| Crystal | Functional | Shortest distance across [Å] | Interface dipole [eV] |
|---|---|---|---|
| I4/mmm ZrH2(101)/Pnnm RuP2(010) | r2SCAN+rVV10 | 1.94 | -1.29 |
| I4/mcm CuAl2(211)/Cmcm InPO4(112) | r2SCAN+rVV10 | 1.77 | -1.19 |
| P6/mmm LaGa2(10-12) on P63/mmc SrIn2P2(10-10) | r2SCAN+rVV10 | 2.42 | -0.35 |
| R-3m HgIn(01-12) on F-43m BN(100) | r2SCAN+rVV10 | 2.24 | -0.45 |